First-principles data

compound & symmetry & system & theory & atomic volume [A^3/atom] \\
\hline
2H-YCuO2 & P63/mmc & -0.8% uniaxial strain along [0001] & PET-OMat-S (machine-learned potential) & 15.5 \\
GaAlB$_{2}$P$_{4}$ & Pm & - & DFT-LDA & 15.4 \\
PtAu$_{2}$ & P-3m1 & - & DFT (PBEsol) & 16.2 \\
GaBAs$_{2}$ & P-4m2 & at p = 12 GPa & r2SCAN meta-GGA & 16.3 \\
In5Al3Sb8 & Cm & - & r2SCAN meta-GGA & 32.9 \\
CaIn$_{4}$Bi$_{2}$ & C2/m & - & DFT (PBEsol) & 27.3 \\
LiBrF$_{6}$ & R-3m & - & rMS-RPBEl & 20.6 \\
InAl$_{3}$P$_{4}$ & Amm2 & - & PET-MAD-S 1.6+D3(BJ) (machine-learned potential) & 21.4 \\
ZrPtIn & F-43m & - & r2SCAN meta-GGA & 22.0 \\
CdBe$_{5}$S$_{4}$Te$_{2}$ & P3m1 & - & HSE06 hybrid DFT & 18.7 \\
Al$_{3}$NAs$_{2}$ & I-4m2 & - & PET-OMat-S (machine-learned potential) & 18.2 \\
LiMgTeI & R3m & - & r2SCAN meta-GGA & 33.4 \\